According to r²SCAN+rVV10, ZnGa2Cl6 (space group C2/c, no. 15) has a zinc 3d occupation number per atom of 10, a VBM-referenced center of mass of the occupied Zn 3d partial DOS of -5.27 eV, a gallium 4s occupation number per atom of 1.0, a VBM-referenced center of mass of the occupied Ga 4s partial DOS of -6.13 eV, a gallium 4p occupation number per atom of 1.6 and a chlorine 3p occupation number per atom of 5.4.
At the DFT-r2SCAN level, U2Rh2In (space group P4/mbm, no. 127) shows an absolute local spin moment on U including SOC of 1.71 Bohr magnetons.
According to r²SCAN+rVV10 shifted to the HSE06 gap, defect chalcopyrite CdAl2Te4 (space group I-4, no. 82) has a static refractive index n(0) of 2.68, a high-frequency relative permittivity of 7.20, an index of refraction at 589 nm of 2.95, a Δn (long-wavelength limit) of 0.008, a refractive-index anisotropy at 589 nm of 0.004 and a direct absorption onset at α = 1 μm⁻¹ of 2.62 eV.
At the DFT-r2SCAN level, Ca2MgIn (space group Fm-3m) shows a mean Bader charge on calcium atoms of 1.26 e, a mean Bader charge on magnesium atoms of -0.35 e and a mean Bader charge on indium atoms of -2.18 e.
At the DFT-r2SCAN level, Pu4PS3 (space group I4/mmm) shows a computed band gap with SOC of 0.00 eV.
According to DFT-r2SCAN, Na3CrNp2S6 (space group C2/m, no. 12) has a chromium site moment of 3.06 Bohr magnetons and a neptunium site moment of 3.58 Bohr magnetons.
According to r²SCAN+rVV10, InTi3S6 (space group P-3m1, no. 164) has a Bader volume averaged over In sites of 26.0 Å3, a Bader volume averaged over Ti sites of 8.7 Å3 and a Bader volume averaged over S sites of 24.1 Å3.
At the DFT-r2SCAN level, Na3PuV2S6 (space group C2/m, no. 12) shows a net magnetization of 0.45 T.